First-principles data

| Compound | Space group | System | Functional | net spin moment [μ_B/atom] |
|---|---|---|---|---|
| Fe₂Sb₃ (10-11) surface | R-3c, rhombohedral | slab thickness = 7.8 Å | AM05 | 0.64 |
| Zr₂Fe₃Si | P6₃/mmc, hexagonal | - | HISS | 0.87 |
| V2Pd5 | C2/c | (001) surface, 10.4 Å film | HSE | 0.65 |
| TiIn | - | (001)-cut slab, approximately 10 Å in thickness, {10-10}-oriented in the parent hexagonal frame, gallium in place of the outermost indium | GGA-PBEsol | 0.47 |